Calculated properties

Task: estimate the r2SCAN meta-GGA result for the (210) surface of MgO (magnesium oxide) in Fm-3m, No. 225 (15.9 Å slab, cut between atomic planes 0.94 Å apart, with Mg and O outermost on both sides, reconstructed in a cell of 4.20 × 9.38 Å, for the Mg atom 0.10 Å below the outermost atom).
Answer: Bader charge 1.67 e and minimum Mg-O distance 1.987 Å

Task: estimate the r2SCAN meta-GGA result for the (110) surface of BaF2 (barium fluoride) in Fm-3m, No. 225 (fluorite-type structure, 15.3 Å slab, with a stepped cut in a cell of 4.38 × 12.39 Å, for the F atom 2.14 Å below the outermost atom).
Answer: Bader charge -0.85 e, nearest-neighbor F–Ba distance (smaller of 2 distinct values) 2.542 Å and nearest-neighbor F–Ba distance (larger of 2 distinct values) 2.543 Å

Q: What does r2SCAN meta-GGA give for the Si (311) surface in Fd-3m, No. 227 (18.0 Å slab, with a stepped cut in a cell of 7.69 × 13.33 Å at 73°, on one of the slab's two faces, for the Si atom 0.47 Å below the outermost atom)?
A: The Bader charge is -0.35 e and the d_min(Si-Si) is 2.274 Å.

Q: What does r2SCAN meta-GGA give for the intermetallic RhAl (100) surface in Pm-3m, No. 221 (17.9 Å slab, with a stepped cut in a cell of 4.21 × 4.21 Å, for the outermost Al atom) (remark: r2SCAN probably overstates the clean faces' magnetism)?
A: The Bader charge is 1.42 e and the minimum Al-Rh distance is 2.463 Å.

Task: estimate the r2SCAN meta-GGA result for the (100) surface of WSi2 in I4/mmm (C11b structure, 16.1 Å slab, with a stepped cut in a cell of 3.21 × 15.60 Å, for the Si atom 1.44 Å below the outermost atom).
Answer: Bader charge 0.02 e and minimum Si-W distance 2.512 Å

Task: estimate the r2SCAN meta-GGA result for the (111) surface of ZrC (zirconium carbide) in Fm-3m, No. 225 (16.3 Å slab, with a stepped cut in a cell of 6.66 × 6.66 Å at 60°, for the outermost C atom) (remark: may depend on the slab's thickness; r2SCAN probably overstates the clean faces' magnetism).
Answer: Bader charge -0.92 e, d_min(C-C) 1.331 Å and local magnetic moment 0.00 Bohr magnetons

Q: What does r2SCAN meta-GGA give for the (01-12) surface of AlN in P63mc (wurtzite structure, 18.3 Å slab, with a stepped cut in a cell of 6.21 × 7.96 Å at 67°, on one of the slab's two faces, for the outermost Al atom) (remark: may depend on the slab's thickness)?
A: The Bader charge is 2.30 e and the minimum Al-N distance is 1.751 Å.